DFT results

With r²SCAN, we obtain for Al5CoTaTi in P4/mmm, tetragonal (in the TiTaNbAl5 lattice) a magnetic moment per atom of 0.49 μB/atom.